DFT results

Calculations on WNi2 [P6/mmm] with r2SCAN+rVV10 yield an energy of formation of 0.01 eV/atom.
With GGA-PBEsol, we obtain for gadolinium fluorosulfide [P4/nmm] an energy of formation of -3.07 eV/atom.
Calculations on In3BAsSb3 [Pm] with HSE yield an energy of formation of 0.10 eV/atom.
With GGA-PBEsol, we obtain for KHgF [P4/nmm] an energy of formation of -1.71 eV/atom.
Calculations on WCo2Cu [I4/mmm] with GGA-PBEsol yield an energy of formation of 0.02 eV/atom.
Calculations on Y4Ge2N [I4/mmm] with HSE (remark: doubtful: it includes the strain energy of another functional's geometry) yield an energy of formation of -1.13 eV/atom.
With WC, we obtain for B2SiGe3P2 [C2] an energy of formation of -0.04 eV/atom.
With DFT-LDA, we obtain for Ta3Mo3Ge2Si [P-62m] an energy of formation of -0.45 eV/atom.
Calculations on Zn2N [Pnnm] with BLYP (remark: doubtful: it includes the strain energy of another functional's geometry) yield an energy of formation of 0.42 eV/atom.
Calculations on ordered Cs0.5K0.5NaS [P4mm] with PET-OMat-S (machine-learned potential) yield an energy of formation of -1.07 eV/atom.
Calculations on NaSr2AcTe2Se2 [P2/m] with r²SCAN yield an energy of formation of -2.00 eV/atom.
With SevenNet-0 (machine-learned potential), we obtain for LaScAg2F8 [I4/mmm] an energy of formation of -2.95 eV/atom.